[DFT (r2SCAN)] YRu2RhB2 in Cmmm: D(EF) = 0.52 per eV per atom